Calculated properties

With HSE06 with r2SCAN's spin-orbit shift, we obtain for a bilayer with CdBr2 on top of HfSe3 a calculated lower sheet's gap of 1.05 eV and a calculated upper sheet's gap of 4.38 eV.
With HSE06 with r2SCAN's spin-orbit shift, we obtain for a bilayer with LaOBr on top of PdS2 a calculated lower sheet's gap of 2.21 eV and a calculated upper sheet's gap of 5.54 eV.
With HSE06 with r2SCAN's spin-orbit shift, we obtain for GaS on SnSe2 a calculated lower sheet's gap of 1.45 eV and a calculated upper sheet's gap of 3.30 eV.
With HSE06 with r2SCAN's spin-orbit shift, we obtain for a bilayer with PbI2 on top of Sb2Te2Se a calculated lower sheet's gap of 0.762 eV and a calculated upper sheet's gap of 2.54 eV.
With HSE06 with r2SCAN's spin-orbit shift, we obtain for a bilayer with Mo0.25W0.75S2 on top of WSTe a calculated lower sheet's gap of 1.65 eV and a calculated upper sheet's gap of 2.05 eV.
With HSE06 with r2SCAN's spin-orbit shift, we obtain for BiOCl on PbFI a calculated lower sheet's gap of 2.77 eV and a calculated upper sheet's gap of 3.51 eV.
With HSE06 with r2SCAN's spin-orbit shift, we obtain for a bilayer with PtSeS on top of InSe a calculated lower sheet's gap of 2.39 eV and a calculated upper sheet's gap of 2.11 eV.
Calculations on a bilayer with BN on top of Mo0.25W0.75S2 with HSE06 with r2SCAN's spin-orbit shift yield a calculated lower sheet's gap of 2.05 eV and a calculated upper sheet's gap of 5.65 eV.